formula & symmetry & system & functional & remark & result \\
\hline
Al_In near the a-Al$_2$O$_3$/bixbyite In$_2$O$_3$(001) interface & - & 6.6 Å into the bixbyite In2O3 from interface 1 & r2SCAN & one site in one model; shallow levels aren't counted & energetically favored charge state for a Fermi energy at the top of the bixbyite In$_2$O$_3$ valence band 2 e; most stable charge state for E$_F$ at the bixbyite In$_2$O$_3$ CBM 0.00 e \\
F_i in a-In-Ga-O (In:Ga = 1:1) & - & at a site where it rests at charge -1 as a fluoride ion, with F bonded to In at 2.14 Å, Fermi level at the conduction band minimum, against ½F2 & HSE06 & a learned potential made the glass; not checked against measurements; one site in one model & E$_f$ (q = -1) -3.04 eV \\
Mo(CH$_2$CHCH$_2$)(CO)$_2$ on Mo(111) & - & - & rev-vdW-DF2 & - & shortest molybdenum-molybdenum bond from adsorbate to surface 2.67 Å; minimum bond length from adsorbed-species carbon to surface molybdenum 2.06 Å; minimum bond length from adsorbed-species oxygen to surface molybdenum 2.19 Å; longest Mo-C bond length in the adsorbate 2.35 Å; d(C–C) in the adsorbate 1.45 Å; length of the C–O bond in the adsorbed state 1.32 Å \\
adsorbed AlI$_2$ on Al/Sc-terminated Al$_3$Sc(111) & - & - & rev-vdW-DF2 & - & sum of net atomic Bader charges over the adsorbate -0.73 e; adsorption-induced work function shift Δφ for a surface area of 1.16 nm² per adsorbate 0.09 eV; highest harmonic vibrational frequency of the adsorbate 294 cm⁻¹ \\
clean Ru(0001) surface & - & reaction Hf(MeCp)2Me(OMe) → C14H19HfO* + H* (by C-H scission; Hf(MeCp)2Me(OMe) = methoxo(methyl)bis(methylcyclopentadienyl)hafnium) at a full inhibitor layer of acetylacetone (enol) (bound by Hacac → C5H7O2* + ½ H2; 2.5 per nm²), less one molecule per cell,, 1.57 nm² cell, gas at 10 Pa & transition-state theory on rev-vdW-DF2//r²SCAN+rVV10 & not checked against measurements; with estimated vibrations & Arrhenius E$_a$ of the reaction from the adsorbed state at 250 °C 0.86 eV; decadic logarithm of the rate coefficient in s⁻¹ for reaction out of the adsorbed state at 250 °C 2.2; log10(k$_{rev}$/s⁻¹) at 250 °C 7.6; decadic logarithm of the reaction probability per incident molecule at 250 °C -8.3 \\
exchange reaction WF$_6$(g) + Al(C$_2$H$_5$)$_3$(g) → W(C$_2$H$_5$)F$_5$(g) + Al(C$_2$H$_5$)$_2$F(g) & - & - & transition-state theory with Eckart tunneling on PW6B95-D3(BJ)//ωB97X-D3(BJ) & not checked against measurements & decadic logarithm of the reaction rate constant in cm³ per molecule per second at 100 °C in the high-pressure limit -16.9; decadic logarithm of the reaction rate constant in cm³ per molecule per second at 200 °C in the high-pressure limit -16.5; decadic logarithm of the reaction rate constant in cm³ per molecule per second at 300 °C in the high-pressure limit -16.3; decadic logarithm of the reaction rate constant in cm³ per molecule per second at 400 °C in the high-pressure limit -16.0 \\
gas-phase reaction SnMe3(CF3) → SnMe2(CF3) + Me & - & - & a collision-limit estimate on r²SCAN-D4//PBE0-D3(BJ) & not checked against measurements & log10(k∞,max/s⁻¹) at 200 °C -10.6; log10(k∞,max/s⁻¹) at 300 °C -5.5; log10(k∞,max/s⁻¹) at 400 °C -1.9 \\
amorphous multicomponent oxide with In, Ga and Zn cations in a mole ratio of 1:1:2 & - & O atom (neighbours Ga at 1.85 Å (which has 4 O), Zn at 1.96 Å (4 O), Zn at 2.06 Å (4 O), In at 2.27 Å (6 O); 2.86 Å from the defect) at an O vacancy (charge +2; the missing O was bonded to 1 In, 1 Ga and 2 Zn; nearest metals Zn at 2.4 Å, In at 2.4 Å, Zn at 2.6 Å, Ga at 2.8 Å and Ga at 3.6 Å), 1 eV broadening, energy scale calibrated to ZnO's measured peak & r²SCAN with a full core hole & such values missed their lab check; a learned potential made the glass; includes a lasting rearrangement of the glass & photon energy at which the O K-edge absorption cross section first reaches 0.25 Mb 532.04 eV; O K-edge XAS centroid (528–548 eV) 538.75 eV; O K-edge XANES peak energy (peak 1 of 4) 534.0 eV; energy of the 2nd of 4 maxima in the oxygen K-edge X-ray absorption spectrum 536.4 eV; O K-edge absorption peak energy (3rd of 4 peaks) 538.3 eV; position of the 4th of 4 absorption peaks at the O K edge 543.2 eV \\
the gas-phase insertion SiH3N(CH3)2 + SiF2 → CH3N(CH3)SiH2SiHF2 & - & - & transition-state theory with Eckart tunneling on ωB97M-V//ωB97X-D3(BJ) & this method missed its lab check on rates; may be far slower at low pressure & decadic logarithm of the reaction rate constant in cm³ per molecule per second at 100 °C in the high-pressure limit -26.1; decadic logarithm of the reaction rate constant in cm³ per molecule per second at 200 °C in the high-pressure limit -23.7; decadic logarithm of the reaction rate constant in cm³ per molecule per second at 300 °C in the high-pressure limit -22.2; decadic logarithm of the reaction rate constant in cm³ per molecule per second at 400 °C in the high-pressure limit -21.1 \\
Nb$_2$N & P$\bar{3}$1m & silicon incorporated on the nitrogen sublattice, the lowest of the inequivalent sites, rich limits set by the pure elements or spontaneous vacancies, ignoring other compounds & PBEsol on r²SCAN geometries & not checked against measurements & dissolution energy of Si from bulk Si (Nb-rich) 1.60 eV; dissolution energy of Si from bulk Si (N-rich) 4.82 eV \\
a-InGaZnO$_4$ (cooling rate 270 K/ps) & - & O atom (neighbours Ga at 1.80 Å (which has 3 O), Zn at 1.89 Å (4 O), In at 2.05 Å (6 O); 2.61 Å from the defect) at an O vacancy (charge +1; the missing O was bonded to 2 In and 1 Ga; nearest metals Ga at 1.8 Å, In at 2.0 Å, In at 2.5 Å, Ga at 3.5 Å and In at 3.5 Å) & LAK on r²SCAN geometries & a learned potential made the glass; this form is never the stable one in HSE06 & l = 0 component of the spin population in the atom's PAW augmentation sphere 0.007 electrons; p-projected spin density integrated over the atomic PAW sphere 0.069 electrons \\
clean Ta(110) surface & - & etch step HF(g) → F (on 3 Ta) + H (on 3 Ta) (HF breaking its H-F bond), 1.23 nm² cell & RPBE//r²SCAN+rVV10 & not checked against measurements & ΔE$_{ads}$ before reaction (negative if bound) -0.04 eV; ΔE from the separated reactants to the product -2.36 eV \\
silicon-doped tetragonal-phase Hf$_{0.5}$Zr$_{0.5}$O$_2$ (P42/nmc), doping level 6.25% of cation sites & - & stress-free, one quasi-random Hf15Zr15Si2O64 cell & r²SCAN+rVV10 & this method missed its lab check; the tetragonal cell is distorted, and is tetragonal only on average; the cell is held, and may deform if free; functionals disagree widely & orientationally averaged static dielectric constant, clamped cell 53.0; lowest principal clamped static permittivity ε^S 19.6; ε$_2$^S (static, ε$_1$^S ≤ ε$_2$^S ≤ ε$_3$^S, principal values) 48.2; largest principal static dielectric constant at fixed strain 91.1 \\
N-site-doped GaN (P63mc, [S]/([S]+[N]) = 2.78%, N_S = 1.2×10²¹ cm⁻³) & - & periodic array of neutral dopants, at the undoped r2SCAN lattice, no spin-orbit coupling & TASK on r²SCAN geometries & the same calculation in HSE06 missed its lab check & calculated carrier-induced bandgap shift at matched electron density (undoped host, uniform neutralising background) -0.045 eV; optical band gap widening (undoped host, same electron concentration, jellium background) 1.480 eV; optical mass m$_{opt}$ with the donors replaced by host atoms and jellium at the same free-electron count 0.444 m0; intraband plasma frequency of the pure host at equal electron doping with a homogeneous neutralizing background 1.95 eV \\
gas-phase dissociation Ta(OMe)4⁻ → Ta(OMe)3 + OCH3⁻ & - & - & ωB97M-V//ωB97X-D3(BJ) & not checked against measurements & ΔE of dissociation at 0 K 2.99 eV \\
hydroxylated m-ZrO$_2$($\bar{1}$11) slab carrying 4.5 bridging OH per nm² & - & reaction MoCl5 → MoCl4* + Cl* at a full inhibitor layer of aniline (bound by aniline + OH* → C6H6N* + H2O; 2.3 per nm²), 1.33 nm² cell & r²SCAN+rVV10 & an unconfirmed saddle; other bonds change too & d(Mo–O) of the reacting pair at the TS 1.68 Å; d(Cl–Zr) of the reacting pair at the TS 2.59 Å; d(Mo–Cl) of the reacting pair at the TS 3.54 Å \\